{"formula": "CsCl-type RhFe", "xc": "PBEsol", "remark": "doubtful: it includes the strain energy of another functional's geometry", "E_form [eV/atom]": 0.05}